formula & system & functional & remark & q (stable for all E_F in the 4H-SiC gap) [e] \\
\hline
Si dangling bond with three O neighbors and an added F atom near the polar 4H-SiC/SiO2 interface & 4.6 Å into the a-SiO2 from interface 1, (0001) Si face of 4H-SiC in contact with SiO2 & DFT-HSE06 & one site in one model; shallow levels aren't counted; a lower structure may be missing & 0.00 \\